compound; symmetry; case; experiment; method; remark; result
zinc-blende GaN; F-43m; -; "band gap = 3.24 eV (zincblende, 300 K, direct); GaN (P63mc): hole mass = 0.6 m_e (density-of-states)"; HSE06; -; "calculated smallest direct gap 3.057 eV; hole mass (harmonic mean over directions) 0.408 m_e"
Lu2C; #164; -; -; r2SCAN; -; "elastic constant C13 16.32 GPa; elastic constant C33 160.5 GPa; Poisson's ratio (Hill average) 0.330"
CsAgO2; #47; -; -; r2SCAN; -; mean electron mass 0.88 m_e
Ge10SiC; #8; -; -; LDA; -; density of states within about 0.4 eV of the Fermi level 0.096 states/eV per atom
Pt2ZnIn2; P-3m1; at 8 GPa; -; PET-MAD-S 1.6 (machine-learned potential); -; "elastic constant C44 67.92 GPa; Poisson's ratio (Hill average) 0.354; longitudinal speed of sound in a polycrystal 4.275 km/s; transverse speed of sound in a polycrystal 2.030 km/s; elastic Debye temperature 261.9 K"
Ni2GeSe4; #227; -; -; LDA; doubtful; "shear modulus (Hill average) 16.14 GPa; Young's modulus (Hill average) 45.63 GPa; Poisson's ratio (Hill average) 0.414"
Lu2Sc3Ga2N7; #107; -; -; r2SCAN; -; volume 11.6 Å³/atom
BaSnO3; #148; 10 GPa; BaSnO3 (cubic perovskite, Pm-3m) at ambient pressure: band gap = 2.99 eV (single crystal, 297 K, indirect, optical transmission); mBEEF; -; calculated band gap 3.90 eV
CaAu5Si2; Immm; -1% uniaxial strain along [010]; -; r2SCAN; -; "longest distance from Ca to its first shell of neighbours 3.865 Å; mean transverse strain 0.409 %"
CuIn3Sb3; Fmm2; -; -; PBEsol; -; "lattice constant a 4.416 Å; lattice constant b 4.537 Å; lattice constant c 33.04 Å; density 7.760 g/cm³; mean distance to the nearest neighbour 3.005 Å"
KLi2LaBr6; #146; -; -; PBEsol+D3(BJ); doubtful: it includes the strain energy of another functional's geometry; energy of formation -1.98 eV/atom
Sc3MoCo4; #123; -; -; PBEsol; -; energy of formation -0.20 eV/atom
C14H30Cl2N4O8; #1; 4 GPa; -; HSE06+D3(BJ); -; calculated smallest direct gap 6.351 eV
LaMg2Si2; P-3m1; -; -; r2SCAN; -; bulk modulus 59 GPa
anti-ThCr2Si2-type Gd2BiO2; -; biaxially strained by +2% in the (001) plane, cell otherwise fixed; -; CHGNet 0.3.0 (machine-learned potential); -; "energy relative to the unstrained cell 7.811 meV/atom; mean in-plane stress, positive in tension 2.845 GPa"
Zr3GeO8; #121; 1.5 GPa; -; WC; -; hole mass (harmonic mean over directions) 1.899 m_e